DFT results

We ran RPBE on the neutral H(i) defect in half-Heusler ZrCoSb (24-atom cell, from the pure elements) (remark: doubtful: it includes the strain energy of another functional's geometry) and found that its energy of formation is 1.43 eV.
We ran PBEsol on a neutral Co-on-Ag antisite in CoAg (R-3m) (32-atom cell, Co-rich) and found that its energy of formation is 0.77 eV.
When a neutral Y vacancy (site 2 of 2) in YScAlN3 (P1) (24-atom cell, from the pure elements) is calculated with revTPSS (remark: doubtful: it includes the strain energy of another functional's geometry), the energy of formation is 8.23 eV.
We ran PBE on the neutral V(N) defect (site 1 of 8) in ordered Ge1.5Si1.5N4 (No. 6) (28-atom cell, from the pure elements) (remark: doubtful) and found that its energy of formation is 3.06 eV.
We ran r2SCAN on a neutral Si-on-C antisite (next to 1 Hf and 3 Si) in HfSi4C5 (I-4) (40-atom cell, from the pure elements) and found that its energy of formation is 3.49 eV.
We ran SCAN on the neutral V(Zr) defect in Zr4Co7Si6 (No. 229) (34-atom cell, from the pure elements) (remark: doubtful: it includes the strain energy of another functional's geometry) and found that its energy of formation is 4.27 eV.
When a neutral Ta vacancy in Li2TaNbO6 (R3) (40-atom cell, from the pure elements) is calculated with PET-OMat-S (machine-learned potential), the energy of formation is 17.29 eV.
We ran r2SCAN+D3(BJ) on the neutral V(S) defect (site 5 of 5) in ordered MoTe0.75S1.25 (No. 1) (24-atom cell, from the pure elements) and found that its energy of formation is 3.45 eV.
We ran PET-MAD-S 1.6 (machine-learned potential) on a neutral Si vacancy (site 7 of 8) in HfTi2NbSi8 (Pm) (24-atom cell, from the pure elements) and found that its energy of formation is 1.43 eV.
We ran r2SCAN+D3(BJ) on the neutral V(W) defect in K2WO4 (potassium tungstate) (No. 12) (28-atom cell, from the pure elements) (remark: doubtful: it includes the strain energy of another functional's geometry) and found that its energy of formation is 16.70 eV.
When the neutral V(Te) defect (site 2 of 6) in Bi3SbTe6 (No. 8) (30-atom cell, from the pure elements) is calculated with SevenNet-0+D3(BJ) (machine-learned potential), the energy of formation is 1.30 eV.
We ran PET-OMat-S (machine-learned potential) on the neutral V(O) defect in h-magnesium oxide (32-atom cell, Mg-rich) and found that its energy of formation is 1.22 eV.
When a neutral La vacancy in LaAu (Cmcm) (under -0.5% of biaxial strain in the (001) plane, 24-atom cell, La-rich) is calculated with PBEsol, the energy of formation is 2.68 eV.
When the neutral V(O) defect (next to 3 Al) in ordered InGa0.5Al0.5O3 (No. 187) (30-atom cell, from the pure elements) is calculated with PBE+D4 (remark: doubtful: it includes the strain energy of another functional's geometry), the energy of formation is 6.34 eV.
We ran LDA on the neutral V(Sb) defect (site 2 of 2) in ordered Sn0.5Ge0.5Sb2Te4 (No. 12) (42-atom cell, from the pure elements) (remark: doubtful: it includes the strain energy of another functional's geometry) and found that its energy of formation is 1.90 eV.
When the neutral Cd(Zn) defect in ordered Cd0.5Zn0.5S (No. 156) (36-atom cell, from the pure elements) is calculated with SevenNet-l3i5 (machine-learned potential), the energy of formation is 0.22 eV.
We ran PBEsol on a neutral Sc vacancy in ScAlN2 (R-3m) (28-atom cell, from the pure elements) and found that its energy of formation is 8.76 eV.
We ran LDA on the neutral N(i) defect in RhIrO4 (No. 65) (24-atom cell, from the pure elements) and found that its energy of formation is 2.93 eV.
We ran LDA on a neutral C vacancy (5-fold site) in rhombohedral Al4C3 (R-3m) (28-atom cell, C-rich) (remark: doubtful: it includes the strain energy of another functional's geometry) and found that its energy of formation is 2.91 eV.
When the neutral V(Al) defect in ordered CuGa0.5Al0.5S2 (No. 82) (32-atom cell, from the pure elements) is calculated with PBE, the energy of formation is 3.82 eV.
We ran PBE on the neutral Pt(i) defect in PtCuAl3 (No. 156) (30-atom cell, from the pure elements) and found that its energy of formation is -1.38 eV.
We ran MACE-MPA-0 (machine-learned potential) on a neutral O vacancy (site 2 of 4) in Mg4GeSiO8 (P3m1) (28-atom cell, from the pure elements) and found that its energy of formation is 6.35 eV.
We ran PBEsol on the neutral Al(In) defect in ordered In0.5Al1.5O3 (No. 146) (40-atom cell, from the pure elements) (remark: doubtful: it includes the strain energy of another functional's geometry) and found that its energy of formation is -3.21 eV.
When the neutral S(Se) defect (next to 1 Cd and 3 Zn) in Cd3Zn3S4Se2 (No. 156) (36-atom cell, from the pure elements) is calculated with LDA (remark: doubtful: it includes the strain energy of another functional's geometry), the energy of formation is -0.28 eV.